Computed values

With r²SCAN, we obtain for BiScO4 (space group Cmmm) a ΔHf of -2.2 eV/atom.